Computed values

Q: What does r²SCAN give for δ-TiCu in P4/mmm (+3.6% uniaxial strain along [100]) (remark: without LO-TO splitting)?
A: The top optical phonon is 239 cm-1.

Q: What does r²SCAN give for SnGe2O6 in C2/c (+1% biaxial strain in the (001) plane)?
A: The volume is 13.5 Å³/atom.

Task: estimate the r2SCAN+D3(BJ)-ATM result for Pt3S2Se4 in P3m1 (+1% biaxial strain in the (0001) plane) (remark: doubtful: it relaxed to a cell whose proportions differ from the given one's by over 8%).
Answer: theoretical smallest direct gap 0.612 eV

Q: What does GGA-PBEsol give for ordered Sn0.5Si0.5O2 in Cmmm (under biaxial strain of -3% in the (001) plane)?
A: The lattice constant a is 6.087 Å, the lattice constant b is 6.244 Å, the lattice constant c is 3.023 Å, the density is 6.093 g/cm³, the mean distance to the nearest neighbour is 1.816 Å and the shortest distance from O to its first shell of neighbours is 1.710 Å.

Task: estimate the HSE06 result for a sheet of Bi2Te2S (+1.2% uniaxial strain along a shortest lattice vector).
Answer: electron affinity 4.53 eV

Q: What does r²SCAN give for ordered Hf0.25Zr0.75Se2 in C2/m?
A: The volume is 26.1 Å³/atom.

Q: What does AM05 give for NbGe2 in Fddd?
A: The density of states at the Fermi level is 0.440 states/eV per atom.

Q: What does PET-OMAD-S (machine-learned potential) give for ordered Si0.5Ge0.3Sn0.2 in R3m?
A: The elastic constant C44 is 27.66 GPa, the Poisson's ratio (Hill average) is 0.307, the Vickers hardness (empirical estimate) is 4.486 GPa, the longitudinal speed of sound in a polycrystal is 5.000 km/s, the transverse speed of sound in a polycrystal is 2.640 km/s and the elastic Debye temperature is 308.1 K.

Q: What does r2SCAN+D3(BJ) give for HfPtS2Se2 in P3m1 (ε_[1-100] = -1%, uniaxial)?
A: The mean transverse strain is 0.268 %.

Task: estimate the GGA-PBEsol result for L21 ZnCo2Ge (fixed FeCo2Ge cell).
Answer: net moment 0.00 μB/atom

Q: What does PBE+D3(BJ) give for SnPtS4 in C2/m?
A: The mean electron mass is 0.41 m_e.

Q: What does PBE+U give for Pb2MnV6O18 in R3?
A: The net moment is 0.18 μB/atom.